Computed values

W2MoGe2Si4 (I4mm, tetragonal), neutral W-on-Mo antisite, 36-atom cell, chemical potentials of the pure elements | PET-OMAD-S (machine-learned potential) | energy of formation 0.52 eV
W2MoCo3 (Pmm2, orthorhombic), neutral vacant Mo site, 36-atom cell, chemical potentials of the pure elements | PBEsol | energy of formation 2.15 eV
HfPt2NiSi4 (Pm, monoclinic), neutral Hf-on-Ni antisite, 32-atom cell, chemical potentials of the pure elements | HSE06 (remark: doubtful: it includes the strain energy of another functional's geometry) | energy of formation 0.97 eV
Au7CuSn8 (P-3m1), neutral Au vacancy (site 2 of 4), 48-atom cell, from the pure elements | LDA (remark: doubtful: it includes the strain energy of another functional's geometry) | energy of formation 1.09 eV